DFT results

[r2SCAN+rVV10] a-In₀.₄₉Ga₀.₃₂Mg₀.₁₂Zn₀.₀₇O₁.₄₁ (remark: a learned potential made the glass; this method failed its lab check; its conductivities tend to be low): Allen–Feldman thermal conductivity κ_AF at T = 600 K = 0.910 W/mK
[r2SCAN+rVV10] amorphous Ga11Te89 (remark: a learned potential made the glass; this method failed its lab check; its conductivities tend to be low): Allen–Feldman thermal conductivity κ_AF at T = 100 K = 0.124 W/mK, Allen–Feldman thermal conductivity κ_AF at T = 150 K = 0.128 W/mK, Allen–Feldman thermal conductivity κ_AF at T = 200 K = 0.129 W/mK, Allen–Feldman thermal conductivity κ_AF at T = 250 K = 0.130 W/mK, Allen–Feldman thermal conductivity κ_AF at T = 400 K = 0.131 W/mK, Allen–Feldman thermal conductivity κ_AF at T = 500 K = 0.131 W/mK
[r2SCAN+rVV10] amorphous hafnium silicon oxynitride (Hf₀.₈₅Si₀.₁₅O₀.₉₅₉N₀.₆₉₄) (remark: a learned potential made the glass; this method failed its lab check; its conductivities tend to be low): Allen–Feldman thermal conductivity κ_AF at T = 100 K = 0.381 W/mK, Allen–Feldman thermal conductivity κ_AF at T = 150 K = 0.511 W/mK, Allen–Feldman thermal conductivity κ_AF at T = 200 K = 0.614 W/mK, Allen–Feldman thermal conductivity κ_AF at T = 250 K = 0.692 W/mK, Allen–Feldman thermal conductivity κ_AF at T = 400 K = 0.825 W/mK, Allen–Feldman thermal conductivity κ_AF at T = 500 K = 0.868 W/mK
[r2SCAN+rVV10] amorphous Se44Te26As17Sb13 (remark: a learned potential made the glass; this method failed its lab check; its conductivities tend to be low): Allen–Feldman thermal conductivity κ_AF at T = 100 K = 0.139 W/mK, Allen–Feldman thermal conductivity κ_AF at T = 150 K = 0.145 W/mK, Allen–Feldman thermal conductivity κ_AF at T = 200 K = 0.147 W/mK, Allen–Feldman thermal conductivity κ_AF at T = 250 K = 0.148 W/mK, Allen–Feldman thermal conductivity κ_AF at T = 400 K = 0.150 W/mK, Allen–Feldman thermal conductivity κ_AF at T = 500 K = 0.150 W/mK
[r2SCAN+rVV10] amorphous silicon calcium oxynitride (Si₀.₉₄Ca₀.₀₆O₁.₂₄₈N₀.₄₆₁) (remark: a learned potential made the glass; the cells have voids; this method failed its lab check; its conductivities tend to be low): Allen–Feldman thermal conductivity κ_AF at T = 100 K = 0.404 W/mK, Allen–Feldman thermal conductivity κ_AF at T = 150 K = 0.590 W/mK, Allen–Feldman thermal conductivity κ_AF at T = 200 K = 0.725 W/mK, Allen–Feldman thermal conductivity κ_AF at T = 250 K = 0.825 W/mK, Allen–Feldman thermal conductivity κ_AF at T = 400 K = 1.01 W/mK, Allen–Feldman thermal conductivity κ_AF at T = 500 K = 1.07 W/mK
[r2SCAN+rVV10] a-Se₀.₅Te₀.₃₇Ge₀.₁₃ (remark: a learned potential made the glass; this method failed its lab check; its conductivities tend to be low): Allen–Feldman thermal conductivity κ_AF at T = 600 K = 0.131 W/mK
[r2SCAN+rVV10] a-Al₀.₅₁Si₀.₂₉Ca₀.₂O₁.₅₄ (remark: a learned potential made the glass; this method failed its lab check; its conductivities tend to be low): Allen–Feldman thermal conductivity κ_AF at T = 100 K = 0.474 W/mK, Allen–Feldman thermal conductivity κ_AF at T = 150 K = 0.683 W/mK, Allen–Feldman thermal conductivity κ_AF at T = 200 K = 0.828 W/mK, Allen–Feldman thermal conductivity κ_AF at T = 250 K = 0.932 W/mK, Allen–Feldman thermal conductivity κ_AF at T = 400 K = 1.11 W/mK, Allen–Feldman thermal conductivity κ_AF at T = 500 K = 1.16 W/mK
[r2SCAN+rVV10] amorphous hafnium lanthanum oxynitride (Hf₀.₆₁La₀.₃₉O₀.₉₂₁N₀.₅₈₉) (remark: a learned potential made the glass; this method failed its lab check; its conductivities tend to be low): Allen–Feldman thermal conductivity κ_AF at T = 600 K = 0.850 W/mK
[r2SCAN+rVV10] amorphous indium tin oxide (Sn/(In+Sn) = 0.16) (remark: a learned potential made the glass; this method failed its lab check; its conductivities tend to be low): Allen–Feldman thermal conductivity κ_AF at T = 100 K = 0.450 W/mK, Allen–Feldman thermal conductivity κ_AF at T = 150 K = 0.594 W/mK, Allen–Feldman thermal conductivity κ_AF at T = 200 K = 0.694 W/mK, Allen–Feldman thermal conductivity κ_AF at T = 250 K = 0.762 W/mK, Allen–Feldman thermal conductivity κ_AF at T = 400 K = 0.864 W/mK, Allen–Feldman thermal conductivity κ_AF at T = 500 K = 0.894 W/mK
[r2SCAN+rVV10] amorphous Al39Zr39Ga17Ti5 oxide (remark: a learned potential made the glass; this method failed its lab check; its conductivities tend to be low): Allen–Feldman thermal conductivity κ_AF at T = 100 K = 0.484 W/mK, Allen–Feldman thermal conductivity κ_AF at T = 150 K = 0.700 W/mK, Allen–Feldman thermal conductivity κ_AF at T = 200 K = 0.860 W/mK, Allen–Feldman thermal conductivity κ_AF at T = 250 K = 0.976 W/mK, Allen–Feldman thermal conductivity κ_AF at T = 400 K = 1.17 W/mK, Allen–Feldman thermal conductivity κ_AF at T = 500 K = 1.23 W/mK
[r2SCAN+rVV10] a-Si-C (9 at.% C, balance Si, density 2.411 g/cm³) (remark: a learned potential made the glass; this method failed its lab check; its conductivities tend to be low): Allen–Feldman thermal conductivity κ_AF at T = 600 K = 0.802 W/mK
[r2SCAN+rVV10] amorphous silicon aluminum oxynitride (Si₀.₇₅Al₀.₂₅O₀.₇₃₂N₀.₇₆₂) (remark: a learned potential made the glass; this method failed its lab check; its conductivities tend to be low): Allen–Feldman thermal conductivity κ_AF at T = 600 K = 1.54 W/mK